DFT results

The reaction OMe* → O* + CH3* (ligand's decomposition on a metal; following MeOH → OMe* + H) on uncovered Pt(111) surface (A = 1.07 nm² per surface cell) was studied in r²SCAN+rVV10 (remark: its electronic state is in doubt), where its TS bond length of the O–C bond that is cleaved equals 1.87 Å and its ν<sub>i</sub>(TS), lower bound equals 611 cm-1.